compound; space group; case; method; remark; result
Li2S; P63/mmc; (11-20) surface, 3.9 Å film; r2SCAN; -; surface formation energy 0.5 J m-2
MgNi₅; -; (010) thin film, about 11 Å thick, with Au for the outermost Ni; mBEEF; doubtful; E_vac − E_F 5.3 eV
Pt2ZnSi2; C2/m; (110) surface, 8.2 Å film; N12; -; calculated bandgap 0.0 eV
SbAlTe₃(010) surface; P2₁/m; 6.1 Å film; EV93; -; VBM depth below vacuum 5.0 eV